{"formula": "OH-terminated m-HfO2(-111) (terminal OH: 2.3 nm⁻², bridging OH: 2.3 nm⁻²)", "case": "Se atom (bonded to 2 H, and to Hf of the surface) of intact adsorbed H2Se, coverage 0.76 per nm²", "xc": "PBEsol ΔSCF on r²SCAN+rVV10 geometries", "remark": "its lab check passed, but had no case like this; its calibration, in a metal, may not carry over; at best metastable, as a reacted form is lower", "Se 3d5/2 core ionization energy (relative to the vacuum level of the surface with no adsorbate, calibrated using one experimental peak) [eV]": 61.22}